First-principles data

compound  system  functional  remark  result
gaseous TaClBr3  name: tribromochlorotantalum  PBE0-D3(BJ)//ωB97X-D3(BJ)  not checked against measurements  vertical ionization potential 7.27 eV; adiabatic ionization energy (AIE) 6.94 eV; vertical EA 1.77 eV; adiabatic electron affinity (EA_a) 2.00 eV; anion VDE 2.35 eV
gaseous AlMe(dmae)  name: (2-dimethylaminoethoxo)(methyl)aluminium  B2GP-PLYP-D3(BJ)//ωB97X-D3(BJ)  not checked against measurements  vertical ionization potential 5.96 eV; adiabatic ionization energy (AIE) 4.81 eV; vertical EA -0.10 eV; adiabatic electron affinity (EA_a) 0.26 eV; anion VDE 0.64 eV
gaseous POI2  name: diiodooxophosphorus  r2SCAN-D4//ωB97X-D3(BJ)  not checked against measurements  vertical ionization potential 8.94 eV; adiabatic ionization energy (AIE) 8.29 eV; vertical EA 2.79 eV; adiabatic electron affinity (EA_a) 3.63 eV; anion VDE 3.85 eV
gaseous Cu(OiPr)  name: isopropoxocopper  B2GP-PLYP-D3(BJ)//ωB97X-D3(BJ)  not checked against measurements  vertical ionization potential 8.49 eV; adiabatic ionization energy (AIE) 8.30 eV; vertical EA 0.96 eV; adiabatic electron affinity (EA_a) 1.02 eV; anion VDE 1.14 eV
gaseous NI2  name: nitrogen diiodide  r2SCAN-D4//ωB97X-D3(BJ)  not checked against measurements  vertical ionization potential 8.80 eV; vertical EA 1.88 eV; EA (adiabatic, anion made up of loosely associated fragments) 2.47 eV; vertical detachment energy (VDE) of the anion as a loosely bound fragment complex 3.66 eV
gaseous Si(OH)(OEt)  name: ethoxo(hydroxo)silicon  CCSD(T)//ωB97X-D3(BJ)  not checked against measurements  vertical ionization potential 9.36 eV; adiabatic ionization energy (AIE) 8.72 eV
gaseous GeCl(NMe2)  name: chloro(dimethylamido)germanium  PBE0-D3(BJ)//ωB97X-D3(BJ)  not checked against measurements  vertical ionization potential 8.84 eV; adiabatic ionization energy (AIE) 8.24 eV; vertical EA 0.19 eV; adiabatic electron affinity (EA_a) 0.58 eV; anion VDE 1.40 eV
gaseous LaCp  name: (cyclopentadienyl)lanthanum  ωB97M-V//ωB97X-D3(BJ)  not checked against measurements; a ground state's spin is unsure; spin-contaminated; not a one-electron transition, so may not be a spectrum's first strong band  vertical ionization potential 4.83 eV